Calculated properties

Ga24SnSi5O48 in P2/m by r2SCANh → calculated electronic band gap E_g with SOC included 4.27 eV, ρ 5.46 g/cm³, energy above the lowest-energy combination of other phases 59 meV atom⁻¹
tetragonal Fe4Pt in I4/m, neutral iron vacancy, iron-rich environment by r²SCAN → defect formation energy 1.74 eV
rock-salt ZrC, NM calculation by r²SCAN → ρ 6.55 g/cm³, cohesive energy 7.65 eV atom⁻¹, N(E_F) 0.129 per eV per atom; vs expt.: ZrC (Fm-3m): density = 6.7 g/cm³ (theoretical density); ZrC (NaCl-type, Fm-3m): cohesive energy = 7.86 eV per atom
orthorhombic SrDyCuSe3 in Pnma by r²SCAN → formation energy per atom -1.80 eV atom⁻¹